Simulation summary

Q: What does LAK on r2SCAN geometries give for an In atom (bonded to 5 O at 2.08 to 2.13 Å) in amorphous InGaZnO4 of low density (4.75 g/cm³) (defect-free, quenched sample 7) (remark: such values missed their lab check, which had only other elements; a learned potential made the glass)?
A: The quadrupole coupling C_Q of ¹¹⁵In is 131 MHz.